DFT results

When LaPt₅Ge₂ in Immm is calculated with r2SCAN, the lightness (L*) is 78, the CIELAB a* is 0.00, the CIELAB b* is 3 and the C*ab is 3.
We ran HSE06 on Mg₂Fe₇O₁₂ in C2/c and found that its size of the largest magnetic moment inside any iron atomic sphere is 4.01 μB.